Compound & Space group & Functional & Remark & Formation energy [eV per atom] \\
\hline
L12 TiRh$_{3}$ & - & DFT (r2SCAN) & - & -0.7 \\
Hg$_{3}$Se$_{2}$Br$_{2}$ & C2/m & revPBE & it relaxed far from the starting structure & -0.3 \\